DFT results

BaRh4Y (F-43m, No. 216) by r2SCAN meta-GGA -> nearest neighbours (Rh–Rh) 2.70 Å, nearest neighbours (Ba–Rh) 3.18 Å, nearest neighbours (Y–Rh) 3.18 Å
Cr4Ga (I4/m) by r2SCAN meta-GGA -> nearest neighbours (Cr–Cr) 2.56 Å, nearest neighbours (Cr–Ga) 2.62 Å
Ba6PdPtAu (P-31c) by r2SCAN meta-GGA -> nearest neighbours (Ba–Pt) 3.15 Å, nearest neighbours (Ba–Pd) 3.18 Å, nearest neighbours (Ba–Au) 3.35 Å
CrNi2Ru (Pmmn) by r2SCAN meta-GGA -> nearest neighbours (Ni–Ni) 2.49 Å, nearest neighbours (Cr–Ni) 2.54 Å, nearest neighbours (Cr–Ru) 2.54 Å
Ca2S3Sn (Immm, No. 71) by r2SCAN meta-GGA -> nearest neighbours (Ca–S) 2.84 Å, nearest neighbours (Sn–S) 2.87 Å
RbHgScCl6 (P-31c) by r2SCAN+rVV10 -> nearest neighbours (Sc–Cl) 2.50 Å, nearest neighbours (Hg–Cl) 2.67 Å, nearest neighbours (Rb–Cl) 3.23 Å
Ag6Au5Pt (C2/m, No. 12) by r2SCAN meta-GGA -> nearest neighbours (Ag–Ag) 2.85 Å, nearest neighbours (Pt–Au) 2.86 Å, nearest neighbours (Au–Au) 2.87 Å
Cu8Ni (I4/mmm, No. 139) by r2SCAN meta-GGA -> nearest neighbours (Cu–Cu) 2.50 Å, nearest neighbours (Ni–Cu) 2.51 Å
InNa3O8P2 (P21/c, No. 14) by r2SCAN meta-GGA -> nearest neighbours (P–O) 1.51 Å, nearest neighbours (In–O) 2.15 Å, nearest neighbours (Na–O) 2.22 Å
Ag2As2NaRb3 (Pm, No. 6) by r2SCAN+rVV10 -> nearest neighbours (Ag–As) 2.53 Å, nearest neighbours (Na–As) 3.12 Å, nearest neighbours (Rb–As) 3.39 Å, nearest neighbours (Rb–Na) 3.49 Å
Cu3La2Zn2 (Cmcm, No. 63) by r2SCAN meta-GGA -> nearest neighbours (Cu–Cu) 2.38 Å, nearest neighbours (Cu–Zn) 2.58 Å, nearest neighbours (La–Cu) 2.99 Å
Ir4ScZn8 (I4/mmm, No. 139) by r2SCAN meta-GGA -> nearest neighbours (Ir–Zn) 2.54 Å, nearest neighbours (Sc–Zn) 2.76 Å
Cr8MoTa3 (P3m1, No. 156) by r2SCAN meta-GGA -> nearest neighbours (Cr–Cr) 2.38 Å, nearest neighbours (Mo–Cr) 2.79 Å, nearest neighbours (Ta–Cr) 2.79 Å
Co2HfMn (Fm-3m, No. 225) by r2SCAN meta-GGA -> nearest neighbours (Hf–Co) 2.62 Å, nearest neighbours (Mn–Co) 2.62 Å
C15H21BrO (P21) by r2SCAN+rVV10 -> nearest neighbours (C–H) 1.09 Å, nearest neighbours (C–O) 1.22 Å, nearest neighbours (C–C) 1.50 Å, nearest neighbours (C–Br) 2.01 Å
Fe2S3V (P21/m, No. 11) by r2SCAN+rVV10 -> nearest neighbours (Fe–S) 2.24 Å, nearest neighbours (V–S) 2.37 Å
Al5Er3O12 garnet by r2SCAN meta-GGA -> nearest neighbours (Al–O) 1.76 Å, nearest neighbours (Er–O) 2.29 Å
MgSn2Sr2 (C2/m, No. 12) by r2SCAN meta-GGA -> nearest neighbours (Mg–Sn) 2.95 Å, nearest neighbours (Sr–Sn) 3.44 Å
Br8CrCsPb2 (P-1, No. 2) by r2SCAN+U+rVV10 -> nearest neighbours (Cr–Br) 2.51 Å, nearest neighbours (Pb–Br) 2.91 Å, nearest neighbours (Cs–Br) 3.61 Å
Al3CuIr2Zr3 (P-62m, No. 189) by r2SCAN meta-GGA -> nearest neighbours (Cu–Al) 2.51 Å, nearest neighbours (Ir–Al) 2.72 Å, nearest neighbours (Zr–Ir) 2.78 Å
Co3Ga4 (R-3m, No. 166) by r2SCAN meta-GGA -> nearest neighbours (Co–Ga) 2.40 Å
O10Pu4Zr (R-3m, No. 166) by r2SCAN meta-GGA -> nearest neighbours (Zr–O) 2.17 Å, nearest neighbours (Pu–O) 2.31 Å
Na3PrI6 (C2) by r2SCAN+rVV10 -> nearest neighbours (Pr–I) 3.14 Å, nearest neighbours (Na–I) 3.16 Å
C2CoY (Cmcm, No. 63) by r2SCAN meta-GGA -> nearest neighbours (C–C) 1.39 Å, nearest neighbours (Co–C) 1.98 Å, nearest neighbours (Y–C) 2.53 Å
CdCl6Li2Mg (R3, No. 146) by r2SCAN meta-GGA -> nearest neighbours (Li–Cl) 2.49 Å, nearest neighbours (Mg–Cl) 2.49 Å, nearest neighbours (Cd–Cl) 2.59 Å
Pt4SrZn8 (I4/mmm, No. 139) by r2SCAN meta-GGA -> nearest neighbours (Pt–Zn) 2.59 Å, nearest neighbours (Zn–Zn) 2.66 Å, nearest neighbours (Sr–Zn) 3.06 Å
Be2F8Na2Sr (R-3m, No. 166) by r2SCAN meta-GGA -> nearest neighbours (Be–F) 1.54 Å, nearest neighbours (Na–F) 2.34 Å, nearest neighbours (Sr–F) 2.46 Å
CoSi2Sm (Cmcm, No. 63) by r2SCAN meta-GGA -> nearest neighbours (Co–Si) 2.23 Å, nearest neighbours (Sm–Si) 3.05 Å
LiAsSe2 (P1) by r2SCAN meta-GGA -> nearest neighbours (As–Se) 2.36 Å, nearest neighbours (Li–Se) 2.61 Å
AsPd8Sn2 (P4/mmm, No. 123) by r2SCAN meta-GGA -> nearest neighbours (Pd–As) 2.51 Å, nearest neighbours (Pd–Sn) 2.82 Å, nearest neighbours (Pd–Pd) 2.83 Å
In2Mg (P2/m, No. 10) by r2SCAN meta-GGA -> nearest neighbours (In–In) 3.16 Å, nearest neighbours (Mg–In) 3.18 Å
AgAl3La2Zn4 (P-4m2, No. 115) by r2SCAN meta-GGA -> nearest neighbours (Zn–Al) 2.51 Å, nearest neighbours (Ag–Zn) 2.61 Å, nearest neighbours (La–Al) 3.32 Å